Calculated properties

DFT-PBEsol gives ScGa2F9 [P-3m1, #164] (remark: doubtful: the cell and its end members may not have kept one structure) a formation energy referenced to the Pm-3m phases of ScF3 and GaF3 of -9.713 meV/atom.